| crystal | symmetry | case | method | remark | result |
|---|---|---|---|---|---|
| MoSi2 | I4/mmm | Mo vacancy | RPBE + transition-state theory with r2SCAN vibrations | the same calculation in r2SCAN missed its lab check on diffusion in compounds; a lower path may exist; uses lower magnetic states in which it wasn't relaxed | log10 of the defect diffusivity in the basal plane in cm²/s at 300 °C -45.8 |
| lone iridium atom adsorbed on the (210) plane of its own fcc crystal (Ir) | - | unreconstructed surface | RPBE + transition-state theory with r2SCAN vibrations | the same calculation in r2SCAN missed its lab check; this ideal face wouldn't be stable in equilibrium | log10 of the [001]-direction defect diffusion coefficient in cm²/s at 300 °C -13.3 |
| Al3Ir | P63/mmc | Ir vacancy | r2SCAN + transition-state theory with r2SCAN vibrations | this method missed its lab check on diffusion in compounds; its lowest form is Al vacancy plus Al on Ir's site; a lower path may exist; may depend on the cell's size; may not be converged with the cell's size; uses lower magnetic states in which it wasn't relaxed; the crystal distorts easily, so it may depend on the cell | log10 of the defect diffusion coefficient along the c axis in cm²/s at 300 °C -31.2 |
| atomic silicon adsorbed on the Si-terminated (130) surface of ZrSi<sub>2</sub> in the C49 structure | - | most stable termination, unreconstructed | PBEsol + transition-state theory with r2SCAN vibrations | the same calculation in r2SCAN missed its lab check on pure metals' adatoms; a lower path may exist; this ideal face wouldn't be stable in equilibrium | log10 D of the defect itself, not weighted by its concentration, in cm²/s at 300 °C across [001] -9.9 |
| PdAl | P2<sub>1</sub>3, No. 198 | Al interstitial | PBEsol + transition-state theory with r2SCAN vibrations | the same calculation in r2SCAN missed its lab check on diffusion in compounds; its lowest form is Al on Pd's site plus Pd interstitial; the barrier is too low for transition-state theory | log10 D<sub>d</sub> (D<sub>d</sub> in cm²/s, diffusivity of the defect itself, T = 300 °C) -3.9 |
| Ti adatom on Si/Ti-terminated C54 TiSi2(100) | - | ideal bulk-terminated cut, axes labelled a < b < c | RPBE + transition-state theory with r2SCAN vibrations | the same calculation in r2SCAN missed its lab check on pure metals' adatoms; a lower path may exist; may depend on the cell's size; uses lower magnetic states in which it wasn't relaxed; this ideal face wouldn't be stable in equilibrium; the path runs obliquely to this direction | log10 D of the defect itself, not weighted by its concentration, in cm²/s at 300 °C across [0-11] -18.2 |
| tungsten disilicide | I4/mmm, No. 139 | Si monovacancy | r2SCAN + transition-state theory with r2SCAN vibrations | this method missed its lab check on diffusion in compounds | log10 of the defect diffusivity in the basal plane in cm²/s at 300 °C -7.8 |